hexagonal aluminium nitride (P63mc, #186), cleavage through a sheet of interstitial Li in the (10-10) plane, wurtzite structure, 1.62 Li per nm² or 1 per 4 primitive cells of the plane, neutral cell, cut between atomic planes 1.79 Å apart, with Al and N outermost on both sides, with Li on the relaxed surface after cleaving by DFT (r2SCAN) (remark: may depend on the slab's thickness; may be a surface state) -> depth of the highest filled level below the vacuum level (of the face with Li) 3.30 eV
tetragonal titanium(IV) oxide(110) surface (P42/mnm, #136), rutile-type structure, 16.3 Å slab, relaxed in the 1×1 cell, cut between atomic planes 0.71 Å apart, with O outermost on both sides by DFT (r2SCAN) (remark: may depend on the slab's thickness; may be a surface state) -> depth of the highest filled level below the vacuum level 7.59 eV